Computed values

| compound | space group | system | theory | average distance d_avg from Ti to the 8 nearest atoms [Å] | average distance d_avg from Ta to the 8 nearest atoms [Å] |
|---|---|---|---|---|---|
| TaTiNb2Re4 | P2_1/m, #11 | superlattice with a 2 + 2 repeat | r2SCAN | 2.732 | 2.753 |